According to PET-OMat-S (machine-learned potential), rhombohedral FeCu in No. 166 has a minimum optical phonon frequency ω$_{min}$ at the Γ point (imaginary modes negative) of 119.8 cm^-1.

At the SevenNet-l3i5 (machine-learned potential) level, rhombohedral ZnTiCSe in No. 160 shows a minimum optical phonon frequency ω$_{min}$ at the Γ point (imaginary modes negative) of 82.56 cm^-1.

At the PBEsol level, ScAl3C3 in P63/mmc shows a minimum optical phonon frequency ω$_{min}$ at the Γ point (imaginary modes negative) of 69.83 cm^-1.

At the PET-OMAD-S+D3(BJ) (machine-learned potential) level, hexagonal ordered Ge$_{1.5}$Sn$_{1.5}$N$_4$ in No. 174 shows a minimum optical phonon frequency ω$_{min}$ at the Γ point (imaginary modes negative) of -136.0 cm^-1.